Simulation summary

InGaZnO₄ (space group P2/m, no. 10), Hf(In)–Oᵢ center, cations ordered, In site, first shell of 6 O with mean distance 2.19 Å, m_tot = 1 μB at q = 0 and 0 μB at q = -1 by DFT-r2SCAN (remark: one charge is never the lowest (negative U); such energies were too low in their lab check) → vertical photoionization energy for electron emission from charge state -1 1.46 eV, vertical photoluminescence energy for hole capture at charge -1 0.33 eV